orthorhombic ordered CsPbCl$_{0.5}$Br$_{2.5}$ (#42), -2.4% biaxial strain in the (010) plane / DFT-PBEsol / longest Br bond length in the first coordination shell 3.011 Å / out-of-plane strain ε$_{⊥}$ for the (010) orientation 1.187 %
monoclinic TiPdNi$_{2}$Si$_{4}$ (#6), +5.4% shear strain between [001] and [010] / DFT-r2SCAN / electronic density of states near the Fermi level (within about 0.2 eV) 0.515 states/eV per atom
rhombohedral Li$_{4}$Ni$_{3}$WO$_{8}$ (#166) / PBE+U / net magnetization 0.38 μB per atom
monoclinic GaVS$_{2}$Se$_{2}$ (#6) / PBE+D3(BJ) / enthalpy of formation -0.56 eV/atom
monoclinic ordered Hf$_{0.5}$Zr$_{0.5}$TaS$_{4}$ (#10), -1% uniaxial strain along [010] / DFT-PBE / calculated E$_{g}$ 0.00 eV
HfTa2TiO8 (Pm), at 8 GPa / AM05 / net magnetization 0.06 μB per atom
InTe, ultrathin sheet, on the lattice of InSe / HSE06@PBE / E$_{vac}$ − E$_{VBM}$ 5.39 eV
trigonal Sc$_{2}$Ge$_{2}$Te$_{5}$ (#164), -3% biaxial strain in the (0001) plane / rVV10 / calculated direct gap E$_{g}$,dir 0.881 eV
hexagonal TaVN$_{2}$ (#187), +1% biaxial strain in the (0001) plane / PET-OMAD-S (machine-learned potential) / strain energy E$_{s}$ 3.858 meV atom⁻¹ / mean biaxial stress (tension positive) 6.409 GPa
ordered WSe$_{1.5}$S$_{0.5}$, ultrathin sheet / DFT-r2SCAN (remark: doubtful) / electron affinity (EA) 3.61 eV
η2-AlCu (#12), +3% biaxial strain in the (001) plane / PET-OMAD-S (machine-learned potential) / strain energy E$_{s}$ 14.95 meV atom⁻¹ / mean biaxial stress (tension positive) 5.609 GPa
tetragonal CsAgF$_{3}$ (#140) / WC / electronic density of states near the Fermi level (within about 0.2 eV) 0.222 states/eV per atom